DFT results

1. RhPdPt2 (P4/mmm): r2SCAN Rh–Pt nearest-neighbor distance 2.73 Å, nearest-neighbour Pd–Pd distance 2.75 Å
2. Fe1 Mn1 Nb4 O12 (P21, no. 4): r2SCAN+U Nb–O nearest-neighbor distance 1.80 Å, Fe–O nearest-neighbor distance 2.09 Å, Mn–O nearest-neighbor distance 2.13 Å
3. Ba5 O11 Ru2 (C2/c, no. 15): r2SCAN nearest-neighbour O–O distance 1.49 Å, Ru–O nearest-neighbor distance 1.88 Å, Ba–O nearest-neighbor distance 2.59 Å
4. Cu1 Ir1 O5 Sr1 (C2/c, no. 15): r2SCAN+U Cu–O nearest-neighbor distance 1.87 Å, Ir–O nearest-neighbor distance 1.91 Å, Sr–O nearest-neighbor distance 2.51 Å
5. Ag4 Ga3 Mg1 (C2/m, no. 12): r2SCAN Ag–Ga nearest-neighbor distance 2.75 Å, Mg–Ag nearest-neighbor distance 2.83 Å
6. Sb1 Zn1 Zr2 (P21/m, no. 11): r2SCAN Zn–Sb nearest-neighbor distance 2.69 Å, Zr–Zn nearest-neighbor distance 2.73 Å
7. Fe1 Ni6 Sb1 (P-6m2, no. 187): r2SCAN nearest-neighbour Ni–Ni distance 2.44 Å, Fe–Ni nearest-neighbor distance 2.55 Å, Ni–Sb nearest-neighbor distance 2.56 Å
8. Cr1 Mg2 N4 Sr1 (Pmn21, no. 31): r2SCAN Cr–N nearest-neighbor distance 1.72 Å, Mg–N nearest-neighbor distance 2.07 Å, Sr–N nearest-neighbor distance 2.48 Å
9. Cd2 Cs1 F7 Na2 (I4/mmm, no. 139): r2SCAN Cd–F nearest-neighbor distance 2.20 Å, Na–F nearest-neighbor distance 2.26 Å, Cs–F nearest-neighbor distance 3.18 Å
10. Al3 Ge2 W1 Y3 (P-62m, no. 189): r2SCAN W–Al nearest-neighbor distance 2.71 Å, Al–Ge nearest-neighbor distance 2.75 Å, Y–W nearest-neighbor distance 3.00 Å
11. Ce1 K4 La3 Te8 (R-3m, no. 166): r2SCAN+rVV10 Ce–Te nearest-neighbor distance 3.22 Å, La–Te nearest-neighbor distance 3.24 Å, K–Te nearest-neighbor distance 3.52 Å
12. Cl8 H2 Pu1 (P-1, no. 2): r2SCAN+rVV10 H–Cl nearest-neighbor distance 1.29 Å, Pu–Cl nearest-neighbor distance 2.44 Å
13. Cu2 Mn1 O7 Sr2 Y1 (Ima2, no. 46): r2SCAN+U Mn–O nearest-neighbor distance 1.86 Å, Cu–O nearest-neighbor distance 1.92 Å, Y–O nearest-neighbor distance 2.38 Å, Sr–O nearest-neighbor distance 2.47 Å
14. C10H28Cl4N4O4 (P-1): r2SCAN+rVV10 H–N nearest-neighbor distance 1.05 Å, C–H nearest-neighbor distance 1.09 Å, O–N nearest-neighbor distance 1.41 Å, H–Cl nearest-neighbor distance 1.97 Å
15. Cl6 Hg2 Zn1 (C2/c, no. 15): r2SCAN+rVV10 Zn–Cl nearest-neighbor distance 2.23 Å, Hg–Cl nearest-neighbor distance 2.38 Å
16. Ti3MnRh2Al3 (P-62m): r2SCAN Ti–Mn nearest-neighbor distance 2.42 Å, Ti–Rh nearest-neighbor distance 2.66 Å, Rh–Al nearest-neighbor distance 2.68 Å
17. Cu1 O4 S1 (P-1, no. 2): r2SCAN+U S–O nearest-neighbor distance 1.47 Å, Cu–O nearest-neighbor distance 1.91 Å
18. Sr3Cu4Zn2 (C2/m): r2SCAN nearest-neighbour Cu–Cu distance 2.46 Å, Cu–Zn nearest-neighbor distance 2.49 Å, Sr–Cu nearest-neighbor distance 3.24 Å
19. Cu3 Pd1 Rh1 (Cm, no. 8): r2SCAN nearest-neighbour Cu–Cu distance 2.52 Å, Pd–Cu nearest-neighbor distance 2.56 Å, Rh–Cu nearest-neighbor distance 2.56 Å, nearest-neighbour Rh–Rh distance 2.58 Å
20. Mg2 Sb3 Sr2 (C2/m, no. 12): r2SCAN+rVV10 Mg–Sb nearest-neighbor distance 2.82 Å, nearest-neighbour Sb–Sb distance 2.86 Å, Sr–Sb nearest-neighbor distance 3.34 Å
21. Al1 Na1 Rb2 Sb2 (Ibam, no. 72): r2SCAN+rVV10 Al–Sb nearest-neighbor distance 2.75 Å, Na–Sb nearest-neighbor distance 3.14 Å, Rb–Sb nearest-neighbor distance 3.63 Å
22. Bi1 Cu2 O6 V1 (P-1, no. 2): r2SCAN V–O nearest-neighbor distance 1.67 Å, Cu–O nearest-neighbor distance 1.91 Å, Bi–O nearest-neighbor distance 2.20 Å
23. C4H4N6O5 (P21/c): r2SCAN+rVV10 H–N nearest-neighbor distance 1.01 Å, O–N nearest-neighbor distance 1.22 Å, C–N nearest-neighbor distance 1.31 Å
24. Ge1 Sc1 V1 (I4/mmm, no. 139): r2SCAN V–Ge nearest-neighbor distance 2.68 Å, Sc–Ge nearest-neighbor distance 2.78 Å